B1 P2 Sc1 (space group No. 156) by MACE-MPA-0 (machine-learned potential) (remark: doubtful: it relaxed to a cell whose proportions differ from the given one's by over 8%) => lowest optical phonon at the zone centre (negative if imaginary) 54.87 cm⁻¹
Cd2 S3 Se1 Zn2 (space group No. 156) by PET-OMat-S (machine-learned potential) => lowest optical phonon at the zone centre (negative if imaginary) 36.15 cm⁻¹
Ag1 Ru2 Ta1 (space group No. 225) by MACE-MPA-0 (machine-learned potential) => lowest optical phonon at the zone centre (negative if imaginary) 101.1 cm⁻¹
ordered ZnSe0.5Te0.5 (space group No. 160), uniaxial strain ε = +2% along [0001] by RPBE => lowest optical phonon at the zone centre (negative if imaginary) 44.42 cm⁻¹
Ge3 In2 Li2 O12 Si1 (space group No. 1) by MACE-MPA-0 (machine-learned potential) => lowest optical phonon at the zone centre (negative if imaginary) 88.50 cm⁻¹
In1 Li1 Pt1 Sn1 (space group No. 216) by DFT (PBEsol) => lowest optical phonon at the zone centre (negative if imaginary) 93.44 cm⁻¹
LaB2 (space group I4/mmm) by r2SCAN meta-GGA => lowest optical phonon at the zone centre (negative if imaginary) 118.0 cm⁻¹
Al2PAs (space group R3m) by GFN1-xTB (tight binding) => lowest optical phonon at the zone centre (negative if imaginary) 66.56 cm⁻¹
Al2 As1 N1 (space group No. 123) by DFT-LDA => lowest optical phonon at the zone centre (negative if imaginary) -324.2 cm⁻¹
Mo1 Nb1 S4 (space group No. 187), +3% isotropic strain within the (0001) plane by r²SCAN+D3(BJ)-ATM => lowest optical phonon at the zone centre (negative if imaginary) 24.23 cm⁻¹
Co3 Fe2 Ni3 (space group No. 115) by EAM (force field) => lowest optical phonon at the zone centre (negative if imaginary) 146.7 cm⁻¹
CuZn2GaS4 (space group I-42m), -1.5% uniaxial strain along [001] by DFT (PBEsol) => lowest optical phonon at the zone centre (negative if imaginary) 86.43 cm⁻¹